crystal & functional & shortest bond from adsorbate Al to surface Al [Å] & d_min(C–Al), adsorbate C to surface Al [Å] & d_min(N–Al), adsorbate N to surface Al [Å] & maximum C-C bond length within the adsorbate [Å] & internal Al-C bond length of the adsorbate [Å] & internal Al-N bond length of the adsorbate [Å] \\
\hline
Al(N(CH3)2)(EtCp) adsorbed on Al-terminated Ni2Al3(10-11) & rev-vdW-DF2 & 2.64 & 2.08 & 2.01 & 1.56 & 1.99 & 1.99 \\